Computed values

KTlSe₂ (space group I4/mcm, no. 140) was studied in r2SCAN+D3(BJ), where its energy of formation equals -0.83 eV per atom. HfPt₂Ni (space group I4/mmm, no. 139) was studied in r2SCAN, where its energy of formation equals -0.91 eV per atom. PdTeO₄ (space group C2/c, no. 15) was studied in LDA (remark: doubtful: it includes the strain energy of another functional's geometry), where its energy of formation equals -0.79 eV per atom. Cu₄SnP₁₀ (space group R3m, no. 160) was studied in LDA (remark: doubtful: it includes the strain energy of another functional's geometry), where its energy of formation equals -0.14 eV per atom. Mg₂Cd₄S₃Se₃ (space group P3m1, no. 156) was studied in r2SCAN, where its energy of formation equals -1.04 eV per atom. LiRuBr₆ (space group R-3, no. 148) was studied in HSE06 (remark: not the ground state), where its energy of formation equals -0.61 eV per atom. Mg2Zn3Se3Te2 (space group R3m) was studied in r2SCAN, where its energy of formation equals -0.91 eV per atom. Pt3Se4TeS (space group Cm) was studied in LDA (remark: doubtful: it includes the strain energy of another functional's geometry), where its energy of formation equals -0.40 eV per atom. NbRu₂In (space group Fm-3m, no. 225) was studied in r2SCAN, where its energy of formation equals -0.37 eV per atom. Within r2SCAN, Cd₄MgSe₂Te₃ (space group R3m, no. 160) is found to have an energy of formation of -0.74 eV per atom. Mo₂Al₂C (space group P6₃/mmc, no. 194) was studied in BEEF-vdW, where its energy of formation equals -0.16 eV per atom. Within optB86b-vdW, Ti₆Hf₂NbIn₃ (space group Cmmm, no. 65) (remark: doubtful: it includes the strain energy of another functional's geometry) is found to have an energy of formation of -0.10 eV per atom.